First-principles data

Sc2MgRu (P4/mmm) | r²SCAN | phonon-limited resistivity at 300 K along the best direction in r2SCAN 8.73 μΩ cm | ratio of the highest to the lowest resistivity by direction in r2SCAN 2.7 | phonon-limited resistivity at 77 K by Ziman's formula 1.92 μΩ cm | rise of the phonon-limited resistivity with temperature at 300 K in r2SCAN 0.376 % per K | Drude lifetime of the electrons at 300 K in r2SCAN 26.6 fs | plasma energy in r2SCAN 3.50 eV
La2(N2)(CN2) (R-3m) | r²SCAN+rVV10 | net moment 0.00 μB/atom
Zr2CBr2 (P-3m1) | r²SCAN+rVV10 | density 5.87 g/cm³ | energy above competing phases -105 meV/atom | cohesive energy 5.99 eV/atom | states at Fermi level 0.23 per eV per atom
tetragonal GeS2 (I-42d) | r²SCAN+rVV10 | net moment 0.00 μB/atom